When InGa3AlPAs4 (Cm) is calculated with r²SCANh (remark: doubtful: it includes the strain energy of another functional's geometry), the ΔH_mix relative to Ga4AlPAs4 (Imm2) and In4AlPAs4 (Imm2) is 10.33 meV atom⁻¹. We ran DFT-PBEsol on a (010) slab of TiSiO4 (No. 65) (6.3 Å thick film) and found that its ionisation energy is 7.79 eV. We ran DFT-PBE on substitutional Sr on the K site in KLuS2 (No. 166) (Sr doping level: 25%) and found that its length of lattice vector a is 3.971 Å, its lattice parameter c is 21.35 Å, its average distance from the dopant site to its 6 nearest neighbors is 3.065 Å and its lattice volume change on a per-atom basis is -3.489 %. We ran DFT-PBE on a (10-10) slab of InScS3 (No. 194) (10.8 Å thick film) and found that its surface energy γ is 0.41 J m⁻².